{"formula": "SiCl₃N(C(CH₃)(NCH₃))(CH₃)_ads → SiCl₂N(C(CH₃)(NCH₃))(CH₃)_ads + Cl_ads on IrSi(011) (Si termination, b < a < c)", "xc": "optB88-vdW//rev-vdW-DF2", "remark": "the same calculation in rev-vdW-DF2 missed its lab check; DFT didn't follow the whole path", "energy of the transition state relative to the gas-phase reactant [eV]": -1.09}
{"formula": "gaseous SiI3", "case": "name: triiodosilyl radical", "xc": "PBE0-D3(BJ)//ωB97X-D3(BJ)", "remark": "not checked against measurements", "vertical ionization energy [eV]": 8.02, "vertical electron affinity [eV]": 2.27, "adiabatic electron affinity [eV]": 3.12, "anion vertical detachment energy [eV]": 3.56}
{"formula": "neutral Kr atom interacting with a neutral Re atom in vacuum", "case": "lowest-energy electronic solution found, head-on encounter, energy as E_CM", "xc": "scalar-relativistic ωB97M-V", "remark": "not checked against measurements", "distance of closest approach (at 300 eV) [Å]": 0.936, "distance of closest approach (at 1000 eV) [Å]": 0.689, "distance of closest approach (at 3000 eV) [Å]": 0.509}
{"formula": "hexagonal LaCu₂", "sg": "P6/mmm, #191", "case": "r2SCAN-optimized geometry", "xc": "r2SCAN + Boltzmann transport with a constant mean free path", "remark": "this method missed its lab check; the mean Hall coefficient's sign depends on the scattering that is assumed; the bands' parts of the mean Hall coefficient nearly cancel, so unequal scattering could change even its sign", "ordinary weak-field Hall coefficient at 295 K (negative if electron-like) (field along a) [×10⁻¹⁰ m³/C]": 0.289, "ordinary weak-field Hall coefficient at 295 K (negative if electron-like) (field along c) [×10⁻¹⁰ m³/C]": 0.029, "ordinary weak-field Hall coefficient at 295 K (negative if electron-like) (averaged over directions) [×10⁻¹⁰ m³/C]": 0.202}
{"formula": "cubic Pt", "sg": "Fm3̄m, #225", "case": "freestanding 1.18 nm thick membrane with (100) surface orientation, made, number of atomic layers N = 6", "xc": "RPBE on rescaled PBEsol geometries", "density of states at the Fermi level [states/(eV atom)]": 2.17}
{"formula": "NaCl-type YTe", "case": "r2SCAN-optimized geometry", "xc": "r2SCAN + spin-orbit coupling + Boltzmann transport with a constant mean free path", "remark": "the same calculation in r2SCAN missed its lab check; without dispersion, so weakly bound layers or chains may lie too far apart; the lattice has imaginary phonons at 295 K in one or more functionals", "apparent carrier density from the size of the mean Hall coefficient at 295 K [×10²² cm⁻³]": 2.17, "Hall mobility at 295 K per nm of mean free path [cm²/(V s)]": 2.35}
{"formula": "gas-phase electron-impact dissociative ionization HfCl(NH₂)₃ + e⁻ → Cl⁺ + Hf(NH₂)₃ + 2e⁻", "xc": "r2SCAN-D4//ωB97X-D3(BJ)", "remark": "not checked against measurements", "thermochemical threshold energy at 0 K [eV]": 18.50}
{"formula": "low-density a-InGaZnO₄ (ρ = 5.24 g/cm³)", "case": "O atom (bonded to 1 Ga and 2 Zn; to 2 Ga and 1 Zn without the defect; 3.17 Å from the defect) at interstitial H (charge +1; as a hydroxyl; nearest metals In at 2.6 Å, Zn at 2.6 Å, Ga at 2.7 Å, In at 2.8 Å and Zn at 2.8 Å)", "xc": "HSE06 on r2SCAN geometries", "remark": "such values missed their lab check; a learned potential made the glass", "quadrupole coupling C_Q of ¹⁷O [MHz]": 4.66}
{"formula": "Si-O bond breaking (Hf silicate cluster: Si(OH)₃-OHf(OH)₃, etchant: H₃PO₄, solvent: water)", "case": "plus 3 explicit H2O, etchant conc. 1 M, proceeding associatively", "xc": "r2SCAN-D4/SMD//B3LYP-D4", "remark": "this method missed its lab check; the metal has fewer neighbors than in many solids, so may react far more easily than its film; the metal may hold too few waters; forms with a further bridge, which can be much lower, were left out", "Gibbs energy barrier at 25 °C (largest rise from the reactants or any minimum reached first) [kJ/mol]": 65.7, "log10 of the Eyring rate per bond in s⁻¹ (25 °C, 1 mol/L of etchant)": 1.3}
{"formula": "structurally distorted (100)-oriented cubic TaN with a bare surface", "case": "intact adsorbed HfCp(NMe2)3, θ = 0.65 nm⁻²", "xc": "r2SCAN on r2SCAN+rVV10 geometries", "remark": "the thin slab distorts; the surface is metastable, as it has a lower form; a bond of the surface opens", "work function with the adsorbate [eV]": 2.89}
{"formula": "phosphorus-doped oxide (PSG) with 1 P per 8 Si (Si₃₂P₄O₇₄ cell)", "case": "one N2 molecule, lowest-energy site in one cell, centered 3.21 Å from the nearest atom of the pristine glass, shortest contact N–O 3.08 Å", "xc": "PBE0-D3(BJ) on r2SCAN+rVV10 geometries", "remark": "not checked against measurements; the glass is a bond-switching model", "solution energy (from the free gas, negative if bound) [eV]": -0.32}
{"formula": "the aqueous cleavage of the Si-O bond of Si(OH)3-OCH3 (a cluster model of deposited SiO2) by HF", "case": "3 further explicit waters, etchant at 1 mol/L, associative path", "xc": "ωB97M-V/C-PCM//B3LYP-D4", "remark": "this method missed its lab check; the change with temperature is unreliable", "log10 of the Eyring rate per bond in s⁻¹ (80 °C, 1 mol/L of etchant)": 0.9}